Rh2CuZn (P4/mmm) by DFT (r2SCAN) => N_4d(E$_F$) of Rh in states/(eV·Rh atom) 1.15, N_3d(E$_F$) of Cu in states/(eV·Cu atom) 0.40, N_3d(E$_F$) of Zn in states/(eV·Zn atom) 0.020
orthorhombic Eu$_2$Pb (Pnma) by DFT (r2SCAN) => N_5d(E$_F$) of Eu in states/(eV·Eu atom) 0.065, N_4f(E$_F$) of Eu in states/(eV·Eu atom) 0.080, N_6s(E$_F$) of Pb in states/(eV·Pb atom) 0.001, N_6p(E$_F$) of Pb in states/(eV·Pb atom) 0.052